HSE run on MgY2O4 (space group Fd-3m) finished: mean atomic volume = 14.3 Å³ per atom
GGA-PBEsol run on CuPdAu7 (space group P312) finished: incompressibility = 176 GPa
HSEsol run on Mo3Rh2Ni (space group P-6m2) (remark: without LO-TO splitting) finished: highest phonon wavenumber at q = 0 (without LO–TO splitting) = 257 cm^-1
HSE run on Zr2Ru (space group P-3m1) finished: calculated band-gap energy = 0.00 eV